First-principles data

Task: estimate the r2SCAN result for ZrPdZn(0001) in P63/mmc, #194.
Answer: surface energy per unit area 1.55 J m-2

Q: What does r2SCAN give for the (001) surface of Sr5Bi3O12 in P-1?
A: The surface energy per unit area is 0.88 J m-2.

Task: estimate the r2SCAN result for Fe4Ir(3 1 2) in I4/m, #87.
Answer: surface energy per unit area 2.70 J m-2

Task: estimate the r2SCAN result for Mg4Ag3Sn(0001) in R-3m, #166.
Answer: surface energy per unit area 0.83 J m-2